Calculated properties

## monoclinic wolframite NbO₄Sc
HSE06+BSE results
binding energy of the lowest Q = 0 exciton: 0.639 eV
spectral position of the lowest-energy bright exciton: 4.728 eV
BSE refractive index at 589 nm: 2.340

## Y2H2ClI3 (P3m1)
HSE06+BSE results
binding energy of the lowest Q = 0 exciton: 0.424 eV
spectral position of the lowest-energy bright exciton: 3.732 eV
BSE refractive index at 589 nm: 2.480

## AlO₄V (No. 227)
HSE06+BSE results
binding energy of the lowest Q = 0 exciton: 1.401 eV
spectral position of the lowest-energy bright exciton: 3.502 eV
BSE refractive index at 589 nm: 2.212

## BaGaNbO₆Sr (No. 216), superlattice, 1/1 stacking
HSE06+BSE results
binding energy of the lowest Q = 0 exciton: 0.828 eV
BSE refractive index at 589 nm: 2.231

## LuScH2Br4 (P-6m2), 1 + 1 superlattice
HSE06+BSE results
remark: doubtful
binding energy of the lowest Q = 0 exciton: 0.630 eV
spectral position of the lowest-energy bright exciton: 3.153 eV
BSE refractive index at 589 nm: 2.405

## hexagonal Gd₂O₃
HSE06+BSE results
remark: doubtful
binding energy of the lowest Q = 0 exciton: 0.780 eV
BSE refractive index at 589 nm: 2.093
measured: Gd2O3 (C, Ia-3): refractive index = 1.977 (at 589 nm)

## Li2MnBr2Cl2 (Pmm2), 2 + 2 superlattice
HSE06+BSE results
binding energy of the lowest Q = 0 exciton: 1.248 eV
spectral position of the lowest-energy bright exciton: 4.498 eV
BSE refractive index at 589 nm: 1.855

## M'-YTaO4 (P2/c)
HSE06+BSE results
binding energy of the lowest Q = 0 exciton: 1.134 eV
spectral position of the lowest-energy bright exciton: 5.437 eV
BSE refractive index at 589 nm: 2.189